First-principles data

alpha-NaH2N in Fddd, +4.5% uniaxial strain along [001]
functional: PBEsol
maximum distance from N to its first-shell neighbors: 1.035 Å

ordered Ga0.25Al0.75N in Pm, #6, ε_[100] = +2.4%, uniaxial
functional: PBEsol
maximum distance from N to its first-shell neighbors: 1.961 Å
average lateral strain: -0.585 %

CHf2N3Nb2 in Pm, #6, biaxially strained by -0.75% in the (001) plane
functional: r2SCAN
maximum distance from N to its first-shell neighbors: 2.415 Å
ε_zz (z normal to the (001) plane): 0.542 %

ordered Ta0.5Nb0.5N in C2, #5, ε_[100] = -2.4%, uniaxial
functional: PBE
maximum distance from N to its first-shell neighbors: 2.271 Å
average lateral strain: 0.530 %